Computed values

| compound | symmetry | theory | magnetic moment [μB/atom] |
|---|---|---|---|
| Nb2TeBr3 | P-1 | r2SCAN+D4 | 0.00 |
| Ba4Sc2Hf2O11 | P4/mmm | hybrid DFT (HSE06) | 0.00 |